Formula; System; Functional; Remark; Log10 of the rate of crossing the barrier in s⁻¹ (from the gas at 1 Torr, per free site, 400 °C); Log10 of the rate of crossing the barrier in s⁻¹ (from the gas at 1 Torr, per free site, 600 °C); Log10 of the rate of crossing the barrier in s⁻¹ (from the gas at 1 Torr, per free site, 800 °C); Log10 of the rate of crossing the barrier in s⁻¹ (from the gas at 1 Torr, per free site, 1000 °C); Log10 of the rate constant of crossing the barrier in s⁻¹ (from the adsorbed state, 400 °C); Log10 of the rate constant of crossing the barrier in s⁻¹ (from the adsorbed state, 600 °C)
otherwise H-covered Si(001)-(2×1) with SB steps (rebonded); reaction SiH3CH3(g) → SiH3* + CH3* (dissociative adsorption) at two neighbouring rebonded atoms at a step's foot (bare Si and bare Si), 4.73 nm² cell; transition-state theory on rev-vdW-DF2//r2SCAN+rVV10; r2SCAN+rVV10 missed its lab check on barriers; -2.9; -1.8; -1.1; -0.6; 4.5; 5.9